Computed values

compound	space group	system	method	result
Sc2AsTe	R-3m	Te-site Se (SeTe), 1 out of 7	r²SCAN	density of states within about 0.4 eV of the Fermi energy 0.448 states/eV per atom
YAuBi2	C2/m	neutral Y vacancy, 32-atom cell	r²SCAN	density of states within about 0.4 eV of the Fermi energy 0.445 states/eV per atom
AlB2-type CrB2	-	Cr-site Lu (LuCr), 1 out of 8	r2SCAN+rVV10	density of states within about 0.4 eV of the Fermi energy 0.354 states/eV per atom; spin polarisation of the electronic states near the Fermi level 58.07 %; total spin magnetic moment of the cell 13.44 Bohr magnetons; maximum local spin moment 2.103 Bohr magnetons
TiIrP	Pnma	neutral Ti-on-Ir antisite defect (TiIr), 24-atom simulation cell	HSE	density of states within about 0.4 eV of the Fermi energy 0.333 states/eV per atom